Crystal  Case  Functional  Remark  O 1s core-level binding energy shift relative to the O average in the defect-free film [eV]
InGaZnO₄ (amorphous, low density, 5.53 g/cm³)  O atom (of a hydroxyl; neighbours Ga at 1.91 Å (which has 5 O), In at 2.18 Å (5 O); H at 0.973 Å; 0.97 Å from the defect) at interstitial H (charge -1; as a hydroxyl; nearest metals Ga at 2.4 Å, In at 2.8 Å, In at 2.8 Å, Ga at 2.9 Å and Zn at 2.9 Å)  LAK ΔSCF on r2SCAN geometries  a learned potential made the glass; it may ionize in a larger cell; metals trap two of the electrons, and in HSE06 such forms are almost never as stable as charge +1; includes a lasting rearrangement of the glass; without the cell's charged background, about 0.2 eV higher per unit of positive charge  1.01